First-principles data

compound, space group, method, absorption of a small sphere in water (400 to 700 nm) [μm²/μm³], absorption of a small sphere in water (700 to 1350 nm) [μm²/μm³]
YZr₂In, Cmcm, r2SCAN, 19, 5.5